First-principles data

Formula  System  Functional  Remark  (+1/0) charge transition level above the Ge VBM [eV]
Ge DB with Ge_2O backbonding near the Al₂O₃/Ge(001) interface  0.2 Å inside the Ge from interface 2, where its bottom (001) surface meets Al₂O₃  r2SCAN  one site in one model; a metastable level in HSE06; the same calculation in HSE06 failed its lab check on Si and SiC  0.06
threefold-coordinated Ge atom with three O neighbors and a dangling bond in the vicinity of the nitrided-GeO₂/Ge(001) interface  5.1 Å into the a-GeO₂ from interface 1  HISS  one site in one model; the defect moves or rebonds away from this site; the same calculation in HSE06 missed its lab check  0.42